| Crystal | Case | Theory | Remark | Minimum bond distance r$_{min}$(C–H) [Å] | Maximum bond distance r$_{max}$(C–H) [Å] | d(C–N) [Å] | Height z (z = 0 at the top heavy atom of the adsorbate-free surface) [Å] |
|---|---|---|---|---|---|---|---|
| OH-terminated α-cristobalite SiO$_2$(101) bearing 4.9 single Si–OH groups per square nanometer | C atom (in C6H20HfLaN3O2; bonded to 3 H and N; one of 5 alike) of the adsorbed product of the step La-O-H* + Hf(NMe2)4 → La-O-Hf(NMe2)3* + HNMe2 (earlier: LaCp3 binds at O-H and loses Cp as CpH, then H2O replaces the grafted group's Cp with OH, releasing CpH (twice)), adsorption density 0.61 nm⁻² | r²SCAN+rVV10 | the product may have lower forms | 1.09 | 1.10 | 1.45 | 2.9 |
| clean Mo(110) | C atom (in C4H12N2Sn; bonded to 3 H and N; one of 4 alike) of reacted Sn(NMe2)4 (split into C4H12N2Sn (on Mo) and 2 × C2H6N (on Mo)), adsorption density 0.89 nm⁻² | r²SCAN+rVV10 | other products may be lower | 1.09 | 1.11 | 1.44 | 5.3 |